Computed values

Compound  Symmetry  System  Method  Distance from the Sb atom to its nearest neighbour, As (charge +2) [Å]  Displacement of the Sb atom from the lattice site (charge +2) [Å]
cubic ordered In₀.₇₅Al₀.₂₅As  P4̄3m, cubic  Sb(Al), atomically ordered alloy  DD-RSH-CAM  2.61  0.00